1. Pd2Si [P31m], Ag-on-Pd substitution (4-fold site), sublattice concentration 1/18: DFT (PBE) (remark: doubtful: it includes the strain energy of another functional's geometry) substitution energy E_sub 1.5 eV
2. TiCuAl4 [P4/nmm], Zr substituting for Ti, 1 in 4: DFT-LDA density of states within about 0.4 eV of the Fermi energy 0.691 states/eV per atom
3. Al2SeS [R3m], sheet, 2 layers: PBE+D3(BJ) (remark: doubtful) ionization potential (IP) 5.7 eV
4. SrZrBi2 [R-3m]: DFT (PBEsol) lattice parameter a 4.303 Å, c-axis lattice parameter 23.14 Å, crystallographic density D_x 8.013 g/cc, average nearest-neighbour interatomic distance 3.073 Å, shortest interatomic distance 2.995 Å